formula, space group, case, theory, result
Ag₇Te₃Se, Cm, "neutral vacant silver site (site 5 of 5), 33-atom cell", DFT (PBEsol), average outward relaxation of the first-neighbor shell around the defect -0.107 Å; max. displacement of host atoms 0.660 Å
W₂CoPt, I4/mmm, "neutral vacant cobalt site, 36-atom cell", DFT (r2SCAN), average outward relaxation of the first-neighbor shell around the defect -0.005 Å; max. displacement of host atoms 0.045 Å
Sr₂Pt₄Si₃, C2, "neutral vacant platinum site (4-fold site), 36-atom cell", DFT (r2SCAN), average outward relaxation of the first-neighbor shell around the defect -0.012 Å
CaIrNi, C2/m, "neutral Ca vacancy, 36-atom cell", DFT (r2SCAN), average outward relaxation of the first-neighbor shell around the defect -0.036 Å; max. displacement of host atoms 0.363 Å
LaIr₂GeP, P4/nmm, "neutral vacant iridium site (5-fold site), 30-atom cell", DFT (r2SCAN), average outward relaxation of the first-neighbor shell around the defect -0.012 Å; max. displacement of host atoms 0.151 Å
Nb6Mo5Pt, C2/m, "neutral Mo-on-Nb antisite (next to 7 Mo, 6 Nb and 1 Pt), 24-atom cell", DFT (r2SCAN), average outward relaxation of the first-neighbor shell around the defect -0.015 Å; max. displacement of host atoms 0.025 Å
Sc₃InAl₂N₆, Cm, "neutral antisite indium on the aluminum sublattice (5-fold site), 36-atom cell", DFT (r2SCAN), average outward relaxation of the first-neighbor shell around the defect 0.127 Å; max. displacement of host atoms 0.151 Å
TaFe₄In, F-43m, "neutral antisite tantalum on the iron sublattice, 24-atom cell", DFT (PBEsol), average outward relaxation of the first-neighbor shell around the defect 0.039 Å; max. displacement of host atoms 0.080 Å